DD-RSH-CAM gives interstitial chlorine in YAG (YAG) (Ia-3d, cubic) (remark: the guest may have taken a host atom's site) a distance from the Cl atom to its nearest neighbour, Al (charge +2) of 2.30 Å and a distance from the Cl atom to its nearest neighbour, Al (charge -1) of 2.22 Å.
HSE06 gives interstitial chlorine in α-alumina (R-3c, rhombohedral) (remark: the guest may have taken a host atom's site; this charge state isn't settled) a distance from the Cl atom to its nearest neighbour, Al (charge +1) of 2.14 Å and a distance from the Cl atom to its nearest neighbour, Al (charge -1) of 2.18 Å.